## CF2ICF2 + F channel of gas-phase C2F5I dissociation, parent molecule: pentafluoroiodoethane
r²SCAN-D4//ωB97X-D3(BJ) results
remark: not checked against measurements
ΔE_diss(0 K): 5.05 eV

## the gas-phase dissociation InCl3(AsH3) → InCl3 + AsH3
PBE0-D3(BJ)//ωB97X-D3(BJ) results
remark: not checked against measurements
ΔE_diss(0 K): 0.62 eV

## the gas-phase dissociation In(NH2)2 → In(NH2) + NH2
r²SCAN-D4//ωB97X-D3(BJ) results
remark: not checked against measurements
ΔE_diss(0 K): 1.25 eV

## NO + I channel of gas-phase NOI dissociation
ωB97M-V//ωB97X-D3(BJ) results
remark: not checked against measurements
ΔE_diss(0 K): 0.42 eV

## ZrBr2 + Cl channel of gas-phase ZrClBr2 dissociation
B2GP-PLYP-D3(BJ)//ωB97X-D3(BJ) results
remark: not checked against measurements
ΔE_diss(0 K): 5.26 eV

## MoSF + F channel of gas-phase MoSF2 dissociation
CCSD(T)//ωB97X-D3(BJ) results
remark: not checked against measurements; some of this molecule's thresholds have a large triples correction
ΔE_diss(0 K): 5.28 eV

## gas-phase dissociation InCl(NMe3) → InCl + NMe3
ωB97M-V//ωB97X-D3(BJ) results
remark: not checked against measurements
ΔE_diss(0 K): 0.59 eV

## SnF2Br + F channel of gas-phase SnF3Br dissociation
ωB97M-V//ωB97X-D3(BJ) results
remark: not checked against measurements
ΔE_diss(0 K): 4.54 eV

## the gas-phase dissociation LaCl2(NCO) → LaCl(NCO) + Cl
CCSD(T)//ωB97X-D3(BJ) results
remark: not checked against measurements
ΔE_diss(0 K): 5.29 eV

## gas-phase dissociation Ge2 → Ge + Ge, parent molecule: digermanium
ωB97M-V//ωB97X-D3(BJ) results
remark: not checked against measurements; an atom's spin-orbit lowering may be too small
ΔE_diss(0 K): 2.59 eV

## bond scission in a free Ni(CO)(PH3) molecule to form Ni(CO) and PH3
r²SCAN-D4//ωB97X-D3(BJ) results
remark: not checked against measurements
ΔE_diss(0 K): 1.71 eV

## gas-phase dissociation Ir(EtCp)(CO) → Ir(EtCp) + CO
B2GP-PLYP-D3(BJ)//ωB97X-D3(BJ) results
remark: not checked against measurements; a ground state's spin is unsure
ΔE_diss(0 K): 3.10 eV

## AsCl + F channel of gas-phase AsFCl dissociation
r²SCAN-D4//ωB97X-D3(BJ) results
remark: not checked against measurements
ΔE_diss(0 K): 4.40 eV

## Mo(CO)2 + H channel of gas-phase MoH(CO)2 dissociation
ωB97M-V//ωB97X-D3(BJ) results
remark: not checked against measurements; a ground state's spin is unsure
ΔE_diss(0 K): 2.85 eV

## gas-phase dissociation WCp2H2 → WCp2H + H
PBE0-D3(BJ)//ωB97X-D3(BJ) results
remark: not checked against measurements
ΔE_diss(0 K): 3.01 eV

## bond scission in a free GaF2(NH2) molecule to form GaF2 and NH2
CCSD(T)//ωB97X-D3(BJ) results
remark: not checked against measurements
ΔE_diss(0 K): 3.81 eV